First-principles data

Q: What does r2SCAN give for perfect 60° dislocation with an interstitial Cl at its core, in Si (Fd-3m) (Burgers vector 1/2⟨110⟩, line along ⟨110⟩, glide plane (111), core structure: glide set, with a 5/7 ring and its core atoms paired along the line, one defect per 15.4 Å of line) (remark: this method missed its lab check; the clean dislocation would itself be charged)?
A: The defect–dislocation binding energy for q = +1, positive for attraction is 2.47 eV.

Q: What does HSE06 on r²SCAN geometries give for O_i at the Si-terminated core of the 30° Shockley partial of a basal-plane dislocation in SiC (P63mc) (4H polytype, Burgers vector 1/3⟨1-100⟩, line along ⟨11-20⟩, glide plane (0001), core structure: glide set, with its core atoms paired along the line, one defect per 12.3 Å of line) (remark: the same calculation in r2SCAN missed its lab check in Si)?
A: The defect–dislocation binding energy at EF = EV + 0.72 eV, positive for attraction is 2.54 eV and the defect–dislocation binding energy at EF = EV + 2.96 eV, positive for attraction is 1.63 eV.